- spinel zinc thioaluminate: revPBE+D3(BJ) compression modulus 95 GPa
- TaMoN2 in P-3m1: DFT (PBEsol) mean density of states in a window of roughly ±0.2 eV centred on E_F 0.398 states/eV per atom, Fermi velocity averaged over the Fermi surface 6.090 10⁵ m/s
- diarsenic trisulfide, two-dimensional (2D) nanosheet, uniaxially strained in-plane by +2%, normal to a shortest lattice vector: HSE06@PBE calculated band gap 2.74 eV
- NbTaO5 in Pmm2: DFT (PBE) harmonic mean of the directional hole effective masses 2.038 m_0